First-principles data

According to GGA-PBEsol, intermetallic Au2Cu (I4/mmm, #139) has a polycrystalline transverse sound velocity of 1.362 km s⁻¹ and a θD from elastic constants of 185.9 K.
According to PET-MAD-S 1.6 (machine-learned potential), Ca4AgAu3P4 (Imm2) has a polycrystalline transverse sound velocity of 2.396 km s⁻¹ and a θD from elastic constants of 288.3 K.
At the GGA-PBEsol level, ordered CdAs0.75P1.25 (P2, #3) shows a polycrystalline transverse sound velocity of 2.220 km s⁻¹ and a θD from elastic constants of 260.0 K.
At the EAM (force field) level, intermetallic MgTaPt6 (Cmmm, #65) shows a polycrystalline transverse sound velocity of 1.303 km s⁻¹ and a θD from elastic constants of 175.5 K.